First-principles data

Q: What does DFT (r2SCAN) give for Na_{Dy} in cubic dysprosium sesquioxide (8a site, CN = 6 (O), d_avg = 2.28 Å)?
A: The Bader charge of the Na atom (defect charge 0) is 0.87 e and the Bader charge of the Na atom (defect charge -2) is 0.88 e.

Q: What does r2SCAN+rVV10 give for Na_{i} in ordered Mg0.75Cd0.25Te in #215 (chemically ordered alloy)?
A: The Bader charge of the Na atom (defect charge +1) is 0.82 e.